WMo [Fd-3m]
functional: r2SCAN
αV/3 at 1000 K: 4.9 10⁻⁶/K
αV/3 at 1300 K: 4.9 10⁻⁶/K

orthorhombic chromium vanadate [Cmcm]
functional: r2SCAN+U
αV/3 at 1000 K: 6.4 10⁻⁶/K
αV/3 at 1300 K: 6.6 10⁻⁶/K

gallium selenate (Ga2(SeO4)3) [R-3]
functional: r2SCAN
αV/3 at 100 K: 2.4 10⁻⁶/K
αV/3 at 200 K: 5.7 10⁻⁶/K
αV/3 at 300 K: 7.3 10⁻⁶/K
αV/3 at 400 K: 8.2 10⁻⁶/K
αV/3 at 500 K: 8.7 10⁻⁶/K
αV/3 at 700 K: 9.3 10⁻⁶/K

Sc2SeS2 [Immm]
functional: r2SCAN
αV/3 at 100 K: 5.1 10⁻⁶/K
αV/3 at 200 K: 8.6 10⁻⁶/K
αV/3 at 300 K: 9.6 10⁻⁶/K
αV/3 at 400 K: 10.1 10⁻⁶/K
αV/3 at 500 K: 10.3 10⁻⁶/K
αV/3 at 700 K: 10.5 10⁻⁶/K

Bi3SbTe6 [R-3m]
functional: r2SCAN+rVV10
αV/3 at 1000 K: 14.2 10⁻⁶/K

gallium nitride (GaN)
functional: r2SCAN
αV/3 at 1000 K: 6.0 10⁻⁶/K
αV/3 at 1300 K: 6.1 10⁻⁶/K

hcp Ru [P63/mmc]
functional: r2SCAN
αV/3 at 1000 K: 6.9 10⁻⁶/K
αV/3 at 1300 K: 7.0 10⁻⁶/K

Al2Ge2O7 [C2/c]
functional: r2SCAN
αV/3 at 200 K: 1.3 10⁻⁶/K
αV/3 at 300 K: 2.6 10⁻⁶/K
αV/3 at 400 K: 3.4 10⁻⁶/K
αV/3 at 500 K: 3.9 10⁻⁶/K
αV/3 at 700 K: 4.4 10⁻⁶/K
αV/3 at 1000 K: 4.8 10⁻⁶/K